Computed values

DFT (PBEsol) run on TiGeSi2N4O2 (P1) finished: mass density = 3.254 g cm⁻³, mean NN distance = 1.704 Å, lattice parameter a = 5.058 Å, length of lattice vector b = 5.474 Å, unit cell dimension c = 5.495 Å, average distance from Ti to its 4 nearest neighbors = 1.879 Å
DFT (PBEsol) run on Fe₃Ag (Pm3̄m) finished: mass density = 9.087 g cm⁻³, mean NN distance = 2.611 Å, lattice parameter a = 3.692 Å, average distance from Ag to its 12 nearest neighbors = 2.611 Å, average distance from Fe to its 12 nearest neighbors = 2.611 Å
DFT (r2SCAN) run on Nb2Mo2SeS5 (Pm) finished: mass density = 5.788 g cm⁻³, mean NN distance = 2.434 Å, lattice parameter a = 6.295 Å, length of lattice vector b = 3.302 Å, unit cell dimension c = 8.795 Å, angle β between the conventional lattice vectors a and c = 104.5 degrees
DFT (PBE) run on CoIrPt4Ni2Si8 (Cm) finished: mass density = 10.13 g cm⁻³, mean NN distance = 2.371 Å, lattice parameter a = 10.83 Å, length of lattice vector b = 6.986 Å, unit cell dimension c = 8.041 Å, angle β between the conventional lattice vectors a and c = 132.2 degrees
DFT (PBEsol) run on SiGe₂N₄ (Fd3̄m) finished: mass density = 5.792 g cm⁻³, mean NN distance = 1.853 Å, lattice parameter a = 8.073 Å, average distance from Ge to its 4 nearest neighbors = 1.989 Å, average distance from Si to its 4 nearest neighbors = 1.799 Å
DFT (PBE) run on Ni₃Zn₂Pt (C2/m) finished: mass density = 11.03 g cm⁻³, mean NN distance = 2.565 Å, lattice parameter a = 7.982 Å, length of lattice vector b = 3.772 Å, unit cell dimension c = 5.185 Å, angle β between the conventional lattice vectors a and c = 104.5 degrees
DFT (PBEsol) run on GaAlSe3 (R3c) finished: mass density = 5.329 g cm⁻³, mean NN distance = 2.518 Å, lattice parameter a = 6.435 Å, unit cell dimension c = 17.39 Å, average distance from Ga to its 6 nearest neighbors = 2.596 Å
DFT (PBEsol) run on In₄Ga₂As₃Sb₃ (C2) finished: mass density = 5.628 g cm⁻³, mean NN distance = 2.578 Å, lattice parameter a = 18.40 Å, length of lattice vector b = 6.186 Å, unit cell dimension c = 6.162 Å, angle β between the conventional lattice vectors a and c = 90.40 degrees
rev-vdW-DF2 run on SnGeBi₂Sb₂Te₈ (C2/m) finished: mass density = 6.828 g cm⁻³, mean NN distance = 3.038 Å, lattice parameter a = 27.68 Å, length of lattice vector b = 4.363 Å, unit cell dimension c = 7.579 Å, angle β between the conventional lattice vectors a and c = 95.39 degrees
DFT (PBEsol) run on GaN (R-3m) finished: mass density = 5.855 g cm⁻³, mean NN distance = 1.743 Å, average distance from N to its 4 nearest neighbors = 1.864 Å [measured: GaN (P63mc): density 6.1 g/cm³ (298 K)]
DFT (PBE) run on SrCa3Mg8 (P3m1) finished: mass density = 1.916 g cm⁻³, mean NN distance = 3.284 Å, lattice parameter a = 6.303 Å, unit cell dimension c = 10.13 Å, average distance from Ca to its 16 nearest neighbors = 3.709 Å, average distance from Sr to its 16 nearest neighbors = 3.731 Å
DFT (r2SCAN) run on Cs₃Sr₂PbCl₉ (P3̄m1) finished: mass density = 3.330 g cm⁻³, mean NN distance = 3.064 Å, lattice parameter a = 8.026 Å, unit cell dimension c = 9.833 Å, average distance from Pb to its 6 nearest neighbors = 2.847 Å, average distance from Sr to its 6 nearest neighbors = 2.834 Å